## 1H-CaAlSi, neutral calcium vacancy (V_Ca), Ca-rich
DFT (r2SCAN) results
unrelaxed formation energy: 2.78 eV

## ScRh3Si7 [R-3c], neutral Rh vacancy, Rh-rich
DFT (r2SCAN) results
unrelaxed formation energy: 4.72 eV
change of net moment: 0.0 μB

## HfGeO4 [I41/a], neutral Hf vacancy, Hf-rich
DFT (r2SCAN) results
unrelaxed formation energy: 19.95 eV
change of net moment: 2 μB

## SrNi4Zn8 [#139], neutral zinc vacancy (V_Zn), site 8i at 0.34 0 0, Zn-rich
DFT (r2SCAN) results
unrelaxed formation energy: 1.22 eV
change of net moment: 0.0 μB